Simulation summary

Formula  Symmetry  Case  Method  Remark  Result
intermetallic ZrAg₄(110) slab  I4/m  13.9 Å slab  v2-sregTM  -  work function 4.48 eV
Sc₄AsSb₃  Cmmm  v(Sc)⁰ (next to 2 As and 4 Sb), calculated in a cell of 32 atoms  r²SCAN  -  average outward breathing displacement of the defect's nearest neighbours 0.005 Å; largest displacement of a host atom 0.115 Å
GaSF  -  Br substituting for S in a sheet, 1 in 12  HSE06  -  computed maximum bandgap in the neighbourhood of the Fermi energy 4.323 eV; computed electronic gap between occupied and empty levels 0.000 eV
Y3C2  P-3m1  (11-20) surface, 3.6 Å film  SG4  -  density of states within about 0.2 eV of the Fermi energy 0.466 states/eV per atom
intermetallic NbRhNi₂  Pmmn  -  r2SCAN+rVV10  -  density of states within about 0.4 eV of the Fermi energy 0.614 states/eV per atom
intermetallic CrFe₂Ni₅  I4/mmm  -  PBEsol+SOC  doubtful  magnetic moment per atom 0.65 Bohr magnetons per atom
intermetallic CrPt₂Pd  P4/mmm  -  AM05  -  density of states within about 0.4 eV of the Fermi energy 1.150 states/eV per atom; spin polarisation near the Fermi level 57.23 %; largest on-site spin moment 2.583 μ_B
intermetallic Ba₂Al₃  P-1  Sn(Al) (site 1 of 2), substitution level 1/18  HISS  -  density of states within about 0.4 eV of the Fermi energy 0.454 states/eV per atom
magnesium cadmium zinc oxide (MgCdZnO₃)  P6₃mc  Zn(Cd)⁰, 48-atom supercell, referenced to the pure elements  r2SCAN+rVV10  -  defect formation energy -1.12 eV
AgRaSF  P4/nmm  Cd(Ag), substitution level 1/8  r2SCAN+rVV10  -  substitutional energy 0.71 eV
intermetallic Nb₃WMo₆(010) slab  P2₁/m  9.0 Å slab  HSE03  -  computed electronic band gap 0.00 eV
GeS₂  I-42d  Bi(S), substitution level 1/20  AM05  -  computed electronic gap between occupied and empty levels 0.433 eV
intermetallic U₃Au₃Sn₄  I-43d  -  LDA  not the ground state  density of states within about 0.4 eV of the Fermi energy 2.274 states/eV per atom; spin polarisation near the Fermi level 77.47 %; largest on-site spin moment 1.644 μ_B
WV₂Si₃Ge₃  C2  -  r²SCAN  -  density ρ 7.909 g/cm^3; average nearest-neighbor distance 2.527 Å; lattice parameter a 4.695 Å; length of lattice vector b 8.113 Å; unit cell dimension c 6.481 Å; β (conventional cell) 90.17 deg
lanthanum rhodium germanide (LaRh₆Ge₄)  P-6m2  Nᵢ⁰, calculated in a cell of 33 atoms  HISS  -  density of states within about 0.4 eV of the Fermi energy 0.274 states/eV per atom
CoTeI  C2/m  two-dimensional (2D) nanosheet, 2-layer  LDA+U  -  electron affinity 4.44 eV